[HSE06 hybrid DFT] rhombohedral In3Al2N4As (11-20) surface (space group R3m, #160), d_slab = 5.3 Å: computed minimum direct band gap = 1.214 eV
[HSE06 hybrid DFT] MgZrIrAl (space group F-43m): computed minimum direct band gap = 2.011 eV, orientationally averaged effective hole mass (harmonic average) = 0.562 m₀
[DFT-LDA] Ca4O3F2 (space group C2/m), (001) surface, 14.3 Å film: computed minimum direct band gap = 4.039 eV
[HISS+SOC] Rb2AgNbS4 (space group Fddd), (010) surface, 13.5 Å film: computed minimum direct band gap = 3.022 eV